[r²SCAN] Ca5Au2Ge2 (No. 64): mean Bader basin volume (Ca) = 15.1 Å³, mean Bader basin volume (Au) = 42.0 Å³, mean Bader basin volume (Ge) = 38.1 Å³
[r²SCAN+rVV10] RbTlThCl6 (No. 163): mean Bader basin volume (Rb) = 29.0 Å³, mean Bader basin volume (Tl) = 33.5 Å³, mean Bader basin volume (Th) = 20.1 Å³, mean Bader basin volume (Cl) = 36.0 Å³
[r²SCAN] Pd2GaTe (No. 14): mean Bader basin volume (Pd) = 18.3 Å³, mean Bader basin volume (Ga) = 13.6 Å³, mean Bader basin volume (Te) = 25.9 Å³
[r²SCAN] Bi3O5 (No. 12): mean Bader basin volume (Bi) = 19.0 Å³, mean Bader basin volume (O) = 14.6 Å³
[r²SCAN] Cu2CoTi3S8 (No. 166): mean Bader basin volume (Cu) = 13.2 Å³, mean Bader basin volume (Co) = 9.9 Å³, mean Bader basin volume (Ti) = 8.9 Å³, mean Bader basin volume (S) = 22.3 Å³
[r²SCAN] YZn8 (No. 139): mean Bader basin volume (Y) = 15.4 Å³, mean Bader basin volume (Zn) = 16.2 Å³
[r²SCAN] SrTcO3 (Pm-3m): mean Bader basin volume (Sr) = 15.9 Å³, mean Bader basin volume (Tc) = 10.0 Å³, mean Bader basin volume (O) = 12.1 Å³
[r²SCAN] CoTi3Te6 (No. 148): mean Bader basin volume (Co) = 13.1 Å³, mean Bader basin volume (Ti) = 11.2 Å³, mean Bader basin volume (Te) = 33.5 Å³
[r²SCAN] TiMnSi2 (No. 71): mean Bader basin volume (Ti) = 9.9 Å³, mean Bader basin volume (Mn) = 11.6 Å³, mean Bader basin volume (Si) = 15.4 Å³
[r²SCAN] V2Au3Sb4 (No. 194): mean Bader basin volume (V) = 11.6 Å³, mean Bader basin volume (Au) = 21.5 Å³, mean Bader basin volume (Sb) = 25.8 Å³
[r²SCAN+rVV10] C14H18I2N2P2 (No. 4): mean Bader basin volume (C) = 10.8 Å³, mean Bader basin volume (H) = 6.6 Å³, mean Bader basin volume (P) = 14.8 Å³, mean Bader basin volume (N) = 12.2 Å³, mean Bader basin volume (I) = 50.8 Å³
[r²SCAN] La2Mg12Ag5 (No. 166): mean Bader basin volume (La) = 29.4 Å³, mean Bader basin volume (Mg) = 12.1 Å³, mean Bader basin volume (Ag) = 43.8 Å³
[r²SCAN] LiTlTiO3 (No. 63): mean Bader basin volume (Li) = 3.3 Å³, mean Bader basin volume (Tl) = 24.6 Å³, mean Bader basin volume (Ti) = 7.3 Å³, mean Bader basin volume (O) = 14.5 Å³
[r²SCAN] Ra2Yb(BO3)2 (No. 12): mean Bader basin volume (Ra) = 26.4 Å³, mean Bader basin volume (Yb) = 14.2 Å³, mean Bader basin volume (B) = 1.6 Å³, mean Bader basin volume (O) = 15.2 Å³
[r²SCAN] Bi4O3(BO3)2 (P21/c): mean Bader basin volume (Bi) = 18.7 Å³, mean Bader basin volume (B) = 1.5 Å³, mean Bader basin volume (O) = 14.1 Å³
[r²SCAN+rVV10] Cs2Se2S (No. 36): mean Bader basin volume (Cs) = 38.9 Å³, mean Bader basin volume (Se) = 37.9 Å³, mean Bader basin volume (S) = 29.1 Å³
[r²SCAN+rVV10] CsBeMnSe3 (Cmcm): mean Bader basin volume (Cs) = 35.7 Å³, mean Bader basin volume (Be) = 2.3 Å³, mean Bader basin volume (Mn) = 11.2 Å³, mean Bader basin volume (Se) = 33.5 Å³
[r²SCAN] LaFeSiN (No. 129): mean Bader basin volume (La) = 19.4 Å³, mean Bader basin volume (Fe) = 13.6 Å³, mean Bader basin volume (Si) = 13.7 Å³, mean Bader basin volume (N) = 15.6 Å³
[r²SCAN+U] LuPuO4 (No. 123): mean Bader basin volume (Lu) = 11.3 Å³, mean Bader basin volume (Pu) = 14.0 Å³, mean Bader basin volume (O) = 11.9 Å³
[r²SCAN] Sc13Mg2 (No. 2): mean Bader basin volume (Sc) = 23.6 Å³, mean Bader basin volume (Mg) = 30.5 Å³
[r²SCAN+rVV10] Tl5Nb2Cl12 (No. 12): mean Bader basin volume (Tl) = 30.9 Å³, mean Bader basin volume (Nb) = 12.7 Å³, mean Bader basin volume (Cl) = 29.0 Å³
[r²SCAN+rVV10] Cs2CdGeS4 (No. 70): mean Bader basin volume (Cs) = 40.3 Å³, mean Bader basin volume (Cd) = 20.1 Å³, mean Bader basin volume (Ge) = 12.6 Å³, mean Bader basin volume (S) = 35.3 Å³
[r²SCAN] Pd3PtCu4 (No. 123): mean Bader basin volume (Pd) = 15.5 Å³, mean Bader basin volume (Pt) = 17.0 Å³, mean Bader basin volume (Cu) = 10.7 Å³
[r²SCAN+U] Mn(BF4)2 (No. 62): mean Bader basin volume (Mn) = 10.0 Å³, mean Bader basin volume (B) = 1.0 Å³, mean Bader basin volume (F) = 14.1 Å³